DFT results

Crystal & Symmetry & System & Functional & Remark & Result \\
\hline
Cs$_{2}$RbFeF$_{6}$ & Fm$\bar{3}$m, #225 & substitutional cobalt on the iron site, sublattice concentration 1/4 & PBEsol+DMFT & - & largest lasting moment of a d shell in the paramagnet 4.806 μB; largest instantaneous moment of a d shell 4.825 μB \\
YPd$_{2}$Sn & - & (110)-oriented film, about 7 Å thick, with rhodium in place of the outermost palladium & DFT-r2SCAN & - & work function 3.75 eV \\
Sr6AgIn & C2/m & neutral Sr vacancy (13-fold site), 32-atom cell & r2SCAN+D3(BJ) & - & density of states within about 0.4 eV of the Fermi level 0.957 states/eV per atom \\
LiBr & - & (11$\bar{2}$0)-oriented film, thickness: approx. 8 Å & DFT-PBEsol & - & ionization energy 7.21 eV \\
Nb$_{2}$Ru & I4/mmm, #139 & neutral vacant ruthenium site, 27-atom supercell, Ru-rich conditions & DFT-r2SCAN & - & formation energy 2.42 eV \\
NbCrP & P$\bar{6}$2m, #189 & (10$\bar{1}$0) facet, film 11.0 angstroms in thickness & DFT-PBEsol & - & work function 4.07 eV \\
Au$_{4}$CuGa & Cmmm, #65 & - & DFT-PBEsol & without LO-TO splitting & highest zone-center phonon 181 cm⁻¹ \\
VW$_{3}$Se$_{8}$ & Pmm2, #25 & neutral vacant tungsten site (site 3 of 3), 24-atom supercell & N12-SX & doubtful & net spin moment of the cell 2.647 μB \\
LaPtGeSi & P21/m & As substituting for Ge, 1 in 8 & DFT-r2SCAN & - & density of states within about 0.4 eV of the Fermi level 0.322 states/eV per atom \\
RuNiCu$_{8}$Al$_{2}$ & P3m1, #156 & - & optB88-vdW & - & density of states within about 0.4 eV of the Fermi level 0.543 states/eV per atom \\
hexagonal delafossite YCuO$_{2}$ & - & substitutional gold on the copper site, sublattice concentration 1/8 & DFT-HSE06 & - & substitution energy 0.86 eV \\
Ti$_{2}$Pd$_{2}$InSb & Fdd2, #43 & substitutional germanium on the indium site, sublattice concentration 1/4 & DFT-HSE06 & doubtful: the k-mesh, or the interpolation on it, may be too coarse & calculated widest gap near the Fermi level 0.655 eV \\
Ta$_{2}$Se & P4/nmm, #129 & substitutional zirconium on the tantalum site (14-fold site), sublattice concentration 1/16 & DFT-r2SCAN & - & density of states within about 0.4 eV of the Fermi level 0.522 states/eV per atom \\
MgLaAg$_{2}$ & P6$_{3}$/mmc, #194 & - & WC & - & density of states within about 0.2 eV of the Fermi level 0.857 states/eV per atom \\
Sr$_{3}$VSi$_{2}$O$_{8}$ & P$\bar{3}$m1, #164 & - & DD-RSH-CAM & - & calculated widest gap near the Fermi level 5.449 eV; calculated gap between filled and empty levels 5.449 eV; largest spin moment on one atom 2.449 μB \\
Sn$_{2}$TiO$_{4}$ & P4$_{2}$/mbc, #135 & - & DFT-PBEsol & - & formation energy -2.10 eV per atom \\